First-principles data

HSE06 gives Zn3In2O6 (space group R3m) (+1.5% biaxial strain in the (0001) plane) (remark: without LO-TO splitting) a maximum zone-center phonon frequency (no LO-TO splitting) of 665 cm^-1.